DFT results

* In<sub>3</sub>Ga<sub>2</sub>P<sub>4</sub>Sb (R3m), (11-20) facet, slab thickness = 6.2 Å: HSE06 hybrid DFT ionization potential 5.5 eV
* Hf<sub>4</sub>Co<sub>7</sub>Ge<sub>6</sub> (Im-3m), Ir<sub>Co</sub> (6-fold site), 1 out of 14: DFT-LDA DOS within ~0.4 eV of E<sub>F</sub> 0.499 states/eV per atom
* AgGaS2 (Pmn21): r²SCAN+D3(BJ) (remark: doubtful: it includes the strain energy of another functional's geometry) enthalpy of formation -0.6 eV/atom [experiment: AgGaS2 (I-42d): formation enthalpy -302.8 kJ/mol (298 K, EMF)]
* Y<sub>3</sub>NiSn<sub>5</sub> (P-62m), (10-10) facet, slab thickness = 19.9 Å: DFT-LDA DOS within ~0.2 eV of E<sub>F</sub> 0.562 states/eV per atom
* Y<sub>3</sub>ScO<sub>6</sub> (R-3), Ta<sub>Sc</sub> (site 2 of 2), 1 out of 4: DFT-LDA cell spin magnetic moment 1.995 Bohr magnetons, largest single-site spin moment (m<sub>max</sub>) 1.210 Bohr magnetons
* Ba<sub>2</sub>MgAu, (110)-oriented slab, ~8 Å thick, indexed on the ordered crystal's axes: r2SCAN meta-GGA work function φ 2.4 eV
* CaF2 (Pnma): r2SCAN meta-GGA enthalpy of formation -4.2 eV/atom [experiment: CaF2 (fluorite, Fm-3m): formation enthalpy -1219.6 kJ/mol (298 K)]
* TaMoSi<sub>2</sub>C<sub>4</sub> (P3m1), (11-20) facet, slab thickness = 7.8 Å: TM DOS within ~0.2 eV of E<sub>F</sub> 0.311 states/eV per atom
* PtPdV6Si2Ge2 (Pm): DFT (PBEsol) DOS within ~0.4 eV of E<sub>F</sub> 0.783 states/eV per atom, excess enthalpy over a mechanical mixture of Pm PtPdV<sub>6</sub>Si<sub>4</sub> and Pm PtPdV<sub>6</sub>Ge<sub>4</sub> -1.580 meV per atom
* CaB2S4 (Cc), neutral B-on-S antisite (site 2 of 4), 42-atom cell: DFT (PBEsol) (remark: doubtful: the result may have an error that comes from the set-up or the analysis) largest single-site spin moment (m<sub>max</sub>) 0.207 Bohr magnetons
* CdHgZn<sub>3</sub>Te<sub>5</sub> (Cm): HSE12s electron effective mass 0.10 m0
* Au<sub>2</sub>Ag (I4<sub>1</sub>/amd), neutral Ag<sub>i</sub>, cell size N<sub>atoms</sub> = 24: optB88-vdW DOS within ~0.4 eV of E<sub>F</sub> 0.281 states/eV per atom